First-principles data

Cd$_2$SSe$_3$Sn [P1]; SOGGA11-X (remark: doubtful: it includes the strain energy of another functional's geometry); excess enthalpy over a mechanical mixture of I-4 Cd$_2$SnSe$_4$ and I-4 Cd$_2$SnS$_4$: 2.206 meV atom⁻¹